{"compound": "nickel antimonide Ni5Sb2", "space_group": "C2/m, No. 12", "system": "(100) facet, NiSb-terminated, with NiSb, 2 Ni and 2 Ni beneath", "method": "r²SCAN", "work function [eV]": 4.48}
{"compound": "silver copper sulfide AgCuS", "space_group": "Pnma, No. 62", "system": "H in an interstitial position, at the defect's most favorable μ limit", "method": "r2SCAN with HSE06 band edges", "formation energy with Fermi level in mid gap [eV]": 1.64}